Simulation summary

We ran PBEsol ΔSCF on r²SCAN+rVV10 geometries on an N atom (in C12H31MoN4; bonded to C and Mo; accepting an H bond from O; one of 2 alike) of reacted Mo(NtBu)2(NMe2)2 (turned into C12H31MoN4 (with H from the slab, on O)) on a-SiO2 with OH coverage of 4.1 nm⁻² (θ = 0.34 nm⁻²) (remark: not checked against measurements; one small patch, and a learned potential made the glass; the surface is metastable, as it has a lower form; other products may be lower) and found that its core-level N 1s binding-energy shift (relative to N bonded to C and Mo in gaseous Mo(NtBu)2(NMe2)2) is 0.19 eV. When an N atom (in C6H17HfN2O; bonded to 2 C and Hf) of the adsorbed product of the step O-Hf(NEtMe)3* + H2O → O-Hf(NEtMe)2(OH)* + HNEtMe (earlier: Hf(NEtMe)4 binds at O-H and loses NEtMe as HNEtMe) on hydroxylated m-HfO2(-111) with terminal and bridging OH coverages of 2.3 and 2.3 nm⁻² (θ = 0.76 nm⁻²) is calculated with r²SCAN ΔSCF on r²SCAN+rVV10 geometries (remark: not checked against measurements; the product may have lower forms), the N 1s binding energy shift vs. N bound to 2 C and Hf in gaseous TEMAH is -0.13 eV, the initial-state N 1s binding energy shift with respect to N bound to 2 C and Hf in gaseous TEMAH is 0.58 eV and the screening contribution to the N 1s binding energy shift with respect to N bound to 2 C and Hf in gaseous TEMAH is -0.71 eV. We ran PBEsol ΔSCF on r²SCAN geometries on a Pb-on-Si substitution in beta-silicon nitride (charge 0, atom: N with 3 Si at 1.76 Å, 2.9 Å from the defect) (remark: such values missed their lab check) and found that its N 1s core-level shift relative to the same site in the perfect crystal is 0.27 eV and its N 1s core-level binding energy shift relative to the average over N sites in the perfect crystal is 0.37 eV. We ran HSE06 ΔSCF on r²SCAN geometries on the N-Ge pair (N_Si–Ge_Si) in silicon-I (charge -1, atom: N with 3 Si at 1.83 Å, part of the defect) (remark: such values missed their lab check; one k-point can split like atoms by about 0.3 eV) and found that its N 1s core-level shift with respect to N_Si in the -1 charge state is 0.00 eV. When an N atom (bonded to 2 C and Si, and to Ru of the surface) of intact adsorbed SiMe3(NMe2) on bare RuAl(110) (coverage 1.00 per nm²) is calculated with r²SCAN ΔSCF on r²SCAN+rVV10 geometries (remark: not checked against measurements), the N 1s core-level shift vs. N bound to 2 C and Si in gas-phase DMATMS after adding the work function of the adsorbate-free surface is 0.32 eV, the initial-state N 1s CLS (ref.: N bonded to 2 C and Si in gas-phase DMATMS, work function Φ of the adsorbate-free surface added) is 2.69 eV and the final-state component of the N 1s CLS vs N bonded to 2 C and Si in Me3SiNMe2(g), with the adsorbate-free surface work function Φ added is -2.37 eV. When an N atom (in C2H6N; bonded to 2 C, and to 2 Ru of the surface) of the adsorbed product of the step SiMe3(NMe2) → SiMe3* + NMe2* on pristine ruthenium (0001) substrate (θ = 0.99 nm⁻²) is calculated with RPBE ΔSCF on r²SCAN+rVV10 geometries (remark: not checked against measurements; the product may have lower forms), the N 1s core-level shift vs. N bound to 2 C and Si in gas-phase DMATMS after adding the work function of the adsorbate-free surface is -0.37 eV. When the vacancy-N pair (V_O–N_O) in sinoite (disilicon dinitride oxide) (charge +1, atom: N with 3 Si at 1.65 to 1.76 Å, 2.7 Å from the defect) is calculated with HSE06 ΔSCF on r²SCAN geometries (remark: such values missed their lab check), the binding-energy shift of the N 1s photoemission peak from its position in the defect-free material is 1.43 eV. When an N atom (bonded to 1 N at 1.32 Å and 3 Ti at 1.93 to 2.00 Å; 2.5 Å from the defect's centre; 0.3 Å into the electrode from the electrode's outer plane) at interstitial O (2.3 Å into the electrode from the electrode's outer plane) in a stack of m-HfO2(010) with TiN(001) top and bottom electrodes and 3.7 additional O atoms per nm² is calculated with LAK ΔSCF on r²SCAN geometries (remark: atoms' shifts narrowly missed their lab check; one small model of the interface; includes a wider rearrangement of the stack; atoms move off their sites), the defect-induced shift in the N 1s binding energy of the same atom is 0.60 eV. We ran r²SCAN ΔSCF on Al on Ga's site next to interstitial H in wurtzite GaN in P63mc (charge -1, atom: N with 3 Ga at 1.91 to 1.97 Å and 1 Al at 1.92 Å, 1.9 Å from the defect) (remark: such values missed their lab check) and found that its binding-energy shift of the N 1s photoemission peak from its position in the defect-free material is -0.86 eV, its initial-state contribution to the N 1s core-level shift relative to the perfect crystal is -0.97 eV and its final-state relaxation contribution to the N 1s BE shift from the perfect-lattice value is 0.11 eV. We ran HSE06 ΔSCF on r²SCAN geometries on N on Al's site in wurtzite AlN in P63mc (charge 0, atom: N with 3 Al at 1.80 to 1.81 Å, 3.1 Å from the defect) (remark: such values missed their lab check) and found that its binding-energy shift of the N 1s photoemission peak from its position in the defect-free material is -1.73 eV. When an N atom (bonded to 2 Si at 1.69 Å with an angle of 131°; 4.8 Å from the defect's centre; 1.6 Å into the amorphous Si3N4 from the interface at the N face (000-1) of GaN) at an N vacancy (charge -1; 5.5 Å into the amorphous Si3N4 from the interface at the Ga face (0001) of GaN) in a stack of Si3N4/GaN structure with polar interfaces is calculated with HSE06 ΔSCF (remark: atoms' shifts narrowly missed their lab check; one small model of the interface; includes a wider rearrangement of the stack; atoms move off their sites; a bond of the stack has broken), the defect-induced shift in the N 1s binding energy of the same atom is -0.15 eV. We ran PBEsol ΔSCF on r²SCAN+rVV10 geometries on an N atom (in C8H24N4Ta; bonded to 2 C and Ta; N-C 1.44 to 1.45 Å, N-Ta 2.03 Å) of reacted Ta(NMe2)5 (split into C8H24N4Ta (on Si and Ti) and C2H6N (on Ti)) on bare C54-phase TiSi2(001) (θ = 0.64 nm⁻²) (remark: not checked against measurements; the thin slab distorts; the surface is metastable, as it has a lower form; other products may be lower) and found that its N 1s binding energy shift relative to the average over inequivalent N atoms bonded to 2 C and Ta in gas-phase Ta(NMe2)5, with the work function of the adsorbate-free surface added is -0.94 eV.